Computed values

1. 3C-SiC, cobalt incorporated on the silicon sublattice, net spin 1 μB at charge 0 and 2 μB at charge -1, in a metastable form at charge -1: HISS mass-weighted displacement ΔQ between charge states 0 and -1 0.81 amu^½ Å, maximum displacement of any atom between the q = 0 and q = -1 geometries 0.06 angstrom
2. the aqueous cleavage of the Zr-O bond of Zr(OH)3-OZr(OH)3 (a cluster model of ZrO2) by NH2OH (by its O), 3 further explicit waters, etchant at 1 mol/L, a path on which the metal first binds the new group: ωB97M-V/SMD//B3LYP-D4 (remark: this method missed its lab check; includes the metal's uptake of water; the metal may hold too few waters; forms with a further bridge, which can be much lower, were left out) free energy of the pre-reaction complex with respect to the isolated reactants at 25 °C -51.8 kJ mol⁻¹, relative Gibbs energy ΔG of the intermediate (bond uncleaved, incoming non-water group bound to the metal, 25 °C, separated reactants as zero) -97.9 kJ mol⁻¹, ΔG‡(TS2) with respect to the separated reactants for Zr–O bond scission at 25 °C -44.0 kJ mol⁻¹, Gibbs energy ΔG of the post-reactive complex relative to the reactants at infinite separation (25 °C) -71.5 kJ mol⁻¹
3. OH⁻-induced Si–Si cleavage of SiF3-Si(OH)3 in water (cluster model for Si), 3 further explicit waters, etchant at 1 mol/L, associative path: r²SCAN-D4/SMD//B3LYP-D4 (remark: this method missed its lab check) ΔG‡(25 °C, largest rise from reactants or any earlier minimum) 95.6 kJ mol⁻¹, log₁₀(k_TST/s⁻¹) per bond (25 °C, [etchant] = 1 M) -3.9
4. gaseous GeH3(OtBu), name: (tert-butoxy)germane: G0W0@ωB97X-D3(BJ)//ωB97X-D3(BJ) (remark: not checked against measurements) binding energy of occupied level 13 counted down from the HOMO, degenerate levels counted once 22.5 eV, binding energy of occupied level 14 counted down from the HOMO, degenerate levels counted once 24.9 eV, binding energy of occupied level 15 counted down from the HOMO, degenerate levels counted once 30.3 eV
5. amorphous In-Ga oxide (In:Ga = 3:1), In atom (bonded to 6 O; 3.38 Å from the defect) at an O vacancy with one H 3.2 Å away (charge -1; as H on metal; the missing O was bonded to 4 In; the metals nearest to the vacant site are In at 1.8 Å, In at 1.8 Å, In at 2.4 Å, In at 3.8 Å and In at 3.8 Å): r²SCAN (remark: such values missed their lab check, which had only other elements; a learned potential made the glass; metals trap two of the electrons, and in HSE06 such forms are almost never as stable as charge +1) indium-115 quadrupolar coupling C_Q -254 MHz, η_Q 0.28
6. a-In–Ga–Zn–O with cation ratio In:Ga:Zn = 3:1:1, In atom (bonded to 6 O at 2.12 to 2.30 Å), defect-free, quenched sample 7: r²SCAN with semicore states (remark: such values missed their lab check, which had only other elements; a learned potential made the glass) indium-115 quadrupolar coupling C_Q 242 MHz
7. gas-phase ion-pair formation e⁻ + Pt(MeCp)HMe2 → Pt(MeCp)HMe⁺ + CH3⁻ + e⁻: B2GP-PLYP-D3(BJ)//ωB97X-D3(BJ) (remark: not checked against measurements) thermochemical threshold at 0 K 9.19 eV
8. Si(110), with one H on each top Si atom, etch step (*Si)(*SiH)SiBr2 + Br2(g) → (*SiH)SiBr3 + *SiBr (Br2 breaking the Si-Si back bond; once the site has reacted with 1 HBr), 1.25 nm² cell: r²SCAN+rVV10 (remark: the group breaks off before the etchant binds) change in outward dipole moment per cell from the initial surface to the transition state -0.17 e Å
9. one V atom on free-standing monolayer 1H-MoSe2 with O in place of one Se of the upper face, where it lands from below: r²SCAN+rVV10 Bader effective charge of V, positive for electron loss 0.94 e, atomic moment of vanadium by Hirshfeld analysis 3.22 Bohr magnetons, total spin moment M_tot 5 Bohr magnetons, shortest V-Se distance 2.41 angstrom, shortest V-Mo distance 2.95 angstrom
10. COH(a) → CO(a) + H(a) on the Rh(100) facet: RPBE//rev-vdW-DF2 activation energy from the adsorbed reactant 1.01 eV
11. baddeleyite (ZrO2), manganese incorporated on the zirconium sublattice, charge -1, spin 2, about C1 symmetry, nucleus: Zr with 7 O at 2.05 to 2.28 Å, 3.13 Å from the atom with the most spin: DD-PBE0 on HSE06 geometries Voronoi atomic spin population ρ 0.004 electrons
12. B1 PbSe, potassium at an interstitial site: DD-RSH-CAM (remark: a lower state may be missing; the guest may have taken a host atom's site; this method missed its lab check) most positive stable charge state 1 e